Calculated properties

| crystal | symmetry | system | functional | result |
|---|---|---|---|---|
| gamma-MoC | P-6m2 | Sr substituting for Mo, 1 in 18 | DFT-r2SCAN | D(E) averaged from about 0.4 eV below to about 0.4 eV above E_F 0.376 states/eV per atom |
| NiSnTe4 | P2/m, no. 10 | neutral Te vacancy (next to 2 Ni), simulation box of 24 atoms | DFT-PBEsol | max. displacement of host atoms 0.306 Å |
| Mg2RhAl3 | P63/mmc | neutral Mg vacancy, 36-atom cell, from the pure elements | PET-OMat-S (machine-learned potential) | formation energy E_f 1.42 eV |
| VCl2I | Cmcm, no. 63 | - | optPBE-vdW | net magnetic moment μ 0.50 μ_B/atom |